DFT results

Compound, Space group, Case, Theory, Surface energy per unit area [J/m2]
PtPd2Al, "I4/mcm, no. 140", "(101) surface plane, d_slab = 8.9 Å", PET-OMAD-S (machine-learned potential), 1.59